1. hafnium oxide, Hf recoil, monoclinic baddeleyite, a < b < c, β = 99°, bonded to 7 O, 192-atom supercell at 0 K, recoil along [0.39 -0.19 -1], 57° from pointing at a bonded neighbour, impact parameter 1.2 Å to the O atom 3.5 Å ahead: r2SCAN molecular dynamics (remark: this method missed its lab check in oxides; may be off, as a trajectory didn't conserve energy well; from the kinematics of one head-on collision with a free atom) minimum incident Xe ion energy to transfer the threshold displacement energy (any surviving defect) 42.0 eV, threshold electron energy for any lasting knock-on damage 1400 keV
2. TiN(111), with a full layer of NH in the places of the next N, Ti atom (in C6H18N3Ti; bonded to 3 N, and to 3 N of the surface) of the adsorbed product of the step N-Ti(NEtMe)3* + NH3 → N-Ti(NH2)(NEtMe)2* + HNEtMe (earlier: Ti(NEtMe)4 binds at N-H and loses NEtMe as HNEtMe), coverage 1.08 per nm²: r2SCAN ΔSCF on r2SCAN+rVV10 geometries (remark: its lab check passed, but had no case like this; an idealized termination; its calibration, in a metal, may not carry over; the product may have lower forms; less sure for a transition metal in a compound) Ti 2p3/2 core-level binding energy (CLBE, Fermi-level reference, aligned to one measured peak) 455.82 eV
3. monoclinic CoGe in C2/m: r2SCAN (remark: not checked against measurements) areal ballistic conductance for transport normal to the (001) plane 0.433 ×10¹⁵ S/m², areal ballistic conductance for transport normal to the (100) plane 0.337 ×10¹⁵ S/m², areal ballistic conductance for transport normal to the (010) plane 0.944 ×10¹⁵ S/m², areal ballistic conductance for transport normal to the (110) plane 0.904 ×10¹⁵ S/m², areal ballistic conductance for transport normal to the (101) plane 0.420 ×10¹⁵ S/m², areal ballistic conductance for transport normal to the (011) plane 0.833 ×10¹⁵ S/m²
4. gallium nitride, As–Mg defect pair (AsN–MgGa), charge 0, spin 1/2, about C3v symmetry, nucleus: As with 3 Ga at 2.28 to 2.29 Å and 1 Mg at 2.52 Å, part of the defect and with the most spin: DD-PBE0 on HSE06 geometries (remark: the isotropic part lacks core polarization) ⁷⁵As isotropic hyperfine coupling constant a_iso 92.7 MHz, b(⁷⁵As) (anisotropic hf term, A∥ = a + 2b) 202 MHz
5. Zn4SeS3 in P-43m, Na on Zn's site, an ordered alloy: DD-RSH-CAM (remark: a charge may not be stable; a lower state may be missing; this method missed its lab check) E(3+/1+) - E_VBM 0.22 eV, E_CBM - E(3+/1+) 3.49 eV
6. zinc-blende GaAs in F-43m, Be on Ga's site next to a vacancy of Ga, net spin 2 μB at charge -2 and 1 μB at charge -3: HSE06 + one-dimensional multiphonon theory (remark: the pair isn't bound at some charges; from an extrapolated curve; other routes probably dominate; such values missed their lab check badly, and real capture can be far faster) direct multiphonon-emission cross section for conduction-band electron capture at room temperature, q = -2 1.5e-20 cm², direct multiphonon-emission cross section for conduction-band electron capture at 150 K, q = -2 6.8e-23 cm², direct multiphonon-emission cross section for conduction-band electron capture at 450 K, q = -2 1.5e-19 cm², electron trapping coefficient at room temperature via direct multiphonon emission, trap charge state -2 prior to capture 7.1e-13 cm³/s, Ea of the electron capture cross section around 300 K, defect initially in charge state -2 0.17 eV
7. one C atom on isolated graphene with one C6 ring removed and the dangling bonds of its 6 rim carbons each saturated by one H: rev-vdW-DF2 on r2SCAN+rVV10 geometries (remark: barely checked against measurements; a lower site may be missing; a lower state that displaces an atom of the sheet isn't counted) E_ads at the preferred site (vs. isolated atom, > 0 if bound) 4.01 eV, energy of the most stable site referenced to the pristine-sheet adatom -2.68 eV
8. zinc blende AlN co-doped with 8.33% Zn and 8.33% Ge on the cation sites, fully relaxed, single Al40Zn4Ge4N48 SQS: r2SCAN (remark: not checked against measurements) energy referenced to the wurtzite polymorph 15.8 meV per formula unit
9. Pt diffusion in bulk hcp Ru: PBEsol (remark: the same calculation in r2SCAN missed its lab check) energy of substitutional Pt above the most favourable Pt configuration there 0.00 eV, energy of the Pt–vacancy complex on Ru sites above the most stable Pt configuration there 2.83 eV
10. low quartz (silica), Al–As defect pair (AlSi–AsSi), M_tot = 0 μ_B at q = 0, M_tot = 1 μ_B at q = -1: HSE06 + one-dimensional multiphonon theory (remark: one charge is never the lowest (negative U); near or past the s-wave limit, so it only shows fast capture; such values missed their lab check badly, and real capture can be far faster) direct multiphonon-emission cross section for conduction-band electron capture at room temperature, q = 0 2e-13 cm², direct multiphonon-emission cross section for conduction-band electron capture at 150 K, q = 0 3e-13 cm², direct multiphonon-emission cross section for conduction-band electron capture at 450 K, q = 0 1.5e-13 cm², electron trapping coefficient at room temperature via direct multiphonon emission, trap charge state 0 prior to capture 3.4e-06 cm³/s, Ea of the electron capture cross section around 300 K, defect initially in charge state 0 -0.02 eV
11. initially bare Al(110), then modified (added O: 1.1 per nm²), recoil ejection of Al from the surface, kick along the outward normal to the Al atom, which has 6 Al-Al and 1 Al-O bonds to the surface and lies 0.43 Å below the highest atom, 0.90 nm² cell at 0 K, one trajectory after a recoil of 5.551 eV: r2SCAN molecular dynamics sphere-integrated magnetic moment on the Al after 8.53 fs 0.00 μ_B, sphere-integrated magnetic moment on the Al after 17.57 fs 0.00 μ_B, sphere-integrated magnetic moment on the Al after 25.48 fs 0.00 μ_B, sphere-integrated magnetic moment on the Al after 35.68 fs 0.00 μ_B, sphere-integrated magnetic moment on the Al after 47.13 fs 0.00 μ_B, sphere-integrated magnetic moment on the Al after 58.12 fs 0.00 μ_B
12. interstitial N2 in amorphous In-Zn-O (In:Zn = 2:1), mean of void-adjacent sites: HSE06 + transition-state theory with r2SCAN prefactors (remark: a learned potential made the glass; not checked against measurements; a lower hop is often missed; one hop doesn't show how mobile it is) log10 of the lowest-barrier hop rate per second for N2 migration, charge 0, at 100 °C -5.1, log10 of the lowest-barrier hop rate per second for N2 migration, charge 0, at 250 °C -0.1, log10 of the lowest-barrier hop rate per second for N2 migration, charge 0, at 400 °C 2.6
13. substitutional Rh at a site 2.1 Å below the Cu(111) surface: RPBE on rescaled rev-vdW-DF2 geometries (remark: the same calculation in rev-vdW-DF2 missed its lab check on pure metals) energy to replace one copper atom with rhodium using the elemental solids as reservoirs 0.03 eV, segregation energy relative to the equivalent site 4.1 Å below the surface (negative if this site is favored) 0.15 eV
14. N vacancy with added OH near the interface of Si3N4 on the polar faces of GaN, amorphous Si3N4 on GaN(0001) (Ga face), interface no. 1, 1.2 Å from the interface into the Si3N4: HSE06 (remark: one site in one model; the passivant doesn't stay bonded at the defect; not checked against measurements) energy of the passivation reaction with O2 and H2 molecules as atom reservoirs, Fermi level at the mid-gap of GaN, exothermic < 0 -6.12 eV, reaction energy of passivation by H2O with 1/2 H2 released (negative if exothermic), EF at mid-gap of GaN -3.50 eV
15. hexagonal La2O3 in P-3m1, Al on La's site next to F on O's site, charge 0, spin 1/2, on the O site with 6 La at a mean 2.73 Å, about C1 symmetry: PBEsol on HSE06 geometries (remark: the cell is far too small for this state) spin population summed over all Al atoms 0.00 electrons, spin population summed over all F atoms 0.00 electrons, spin population summed over all La atoms 0.58 electrons, spin population summed over all O atoms 0.42 electrons
16. glassy In2O3, In atom (with a share of the trapped electrons; neighbours O at 2.15, 2.17 and 2.31 Å; nearest metal In at 2.99 Å; 1.66 Å from the defect) at an O vacancy with one H 2.5 Å away (charge -1; as H on metal; the missing O was bonded to 3 In; the metals nearest to the vacant site are In at 1.7 Å, In at 2.0 Å, In at 2.5 Å, In at 3.3 Å and In at 4.0 Å): r2SCAN (remark: such values missed their lab check, which had only other elements; a learned potential made the glass; it may ionize in a larger cell; metals trap two of the electrons, and in HSE06 such forms are almost never as stable as charge +1) ¹¹⁵In nuclear quadrupole coupling constant (C_Q) -288 MHz, electric-field-gradient (EFG) asymmetry η 0.72